First-principles data

| crystal | symmetry | case | theory | remark | result |
|---|---|---|---|---|---|
| ordered Sr0.7Ca0.3 | C2/m | - | r2SCAN+SOC | doubtful: it includes the strain energy of another functional's geometry | E_f 0.01 eV atom⁻¹ |
| Pd2RhV2 | I4/mmm | (101) face, 8.0 Å film | DFT-r2SCAN | doubtful | mean nearest-neighbour (NN) spacing 2.569 Å; slab thickness between the outermost nuclei 7.279 Å; minimum interatomic distance 2.486 Å |
| ZnPt9Fe2 | P4/mmm | neutral point defect v_Pt (site 1 of 4), 48-atom cell, from the pure elements | r2SCAN+rVV10 | doubtful: it includes the strain energy of another functional's geometry | ΔE_f 1.64 eV |
| CuAsSe2 | Pnma | neutral point defect Cu_As, 32-atom cell | HSE06+D3(BJ) | doubtful: the run may have ended in a false, metastable or unconverged electronic or spin state | computed widest gap in the density of states around E_F 0.506 eV; computed E_LUMO − E_HOMO 0.000 eV |
| PtCuF6 | R-3 | - | DFT-HSE06 | - | net spin moment 0.12 Bohr magnetons per atom |
| MgCa5 | P4/mmm | (110) face, 11.1 Å film | SevenNet-l3i5 (machine-learned potential) | - | surface energy σ 0.31 J/m^2 |
| GaAu2Sr5 | Fmmm | neutral point defect v_Sr (9-fold site), 32-atom cell | DFT-r2SCAN | - | mean outward NN displacement Δr around the defect -0.101 Å; maximum change in position of a host atom 0.595 Å |
| Ta4Mo3Ir | Pmmm | neutral Ta vacancy (next to 2 Ir and 6 Mo), 32-atom cell, from the pure elements | PET-OMat-S (machine-learned potential) | - | ΔE_f 4.07 eV |
| ZrTa2SiC4 | P3m1 | (11-20) surface, 6.7 Å film | HISS+SOC | - | computed band-gap energy 0.93 eV |
| Au5YLa4 | P4/mmm | (110) face, 7.8 Å film | DFT-PBEsol | - | work function φ 3.01 eV |
| ordered Hf0.5Ti0.5NbO4 | Pm | point defect F_O (site 4 of 8), 1 in 16 | DFT-r2SCAN | doubtful | energy of substitution 0.77 eV |
| YLaAsSb | R3m | (11-20) face, 4.3 Å film | AM05 | doubtful: it includes the strain energy of another functional's geometry | surface energy σ 0.93 J/m^2 |
| MoGaO4F | P4/nmm | (001) face, 8.0 Å film | PET-MAD-S 1.6 (machine-learned potential) | - | surface energy σ 0.30 J/m^2 |
| Al7Zn2 | P-31m | (10-10) face, 16.9 Å film | DFT-PBEsol | doubtful | N(E) within ~0.2 eV of E_F 0.386 states/eV per atom |
| ordered Ba0.5Sr0.5CaCuN | Amm2 | - | DFT-PBEsol | - | Hill-averaged shear modulus G_H 27.09 GPa; VRH Young's modulus 67.89 GPa; highest Γ-point phonon frequency of the simulation cell 407.3 cm⁻¹; formation energy referenced to the Cmcm phases of SrCaCuN and BaCaCuN 2.628 meV atom⁻¹; ν_VRH 0.253; polycrystalline longitudinal sound velocity 4.304 km s⁻¹ |
| 6R-TaSe2 | R3m | - | r2SCAN+D3(BJ) | - | N(E) within ~0.4 eV of E_F 0.532 states/eV per atom |